| Compound | Space group | Theory | Result |
|---|---|---|---|
| HfZrTiNi2Pd2As4 | Pm | r2SCAN | per-atom electron population of the occupied Ni(3d) states 8.9; barycentre of the filled part of the Ni 3d band referenced to the Fermi energy -2.15 eV; per-atom electron population of the occupied Pd(4d) states 9.2; barycentre of the filled part of the Pd 4d band referenced to the Fermi energy -3.79 eV; per-atom electron population of the occupied As(4s) states 1.6; barycentre of the filled part of the As 4s band referenced to the Fermi energy -12.18 eV |
| NaAuIn₂ intermetallic | Cmcm, orthorhombic | r2SCAN | per-atom electron population of the occupied Au(5d) states 9.6; barycentre of the filled part of the Au 5d band referenced to the Fermi energy -4.96 eV; per-atom electron population of the occupied In(5s) states 1.3; barycentre of the filled part of the In 5s band referenced to the Fermi energy -5.53 eV; per-atom electron population of the occupied In(5p) states 2.2; barycentre of the filled part of the In 5p band referenced to the Fermi energy -2.91 eV |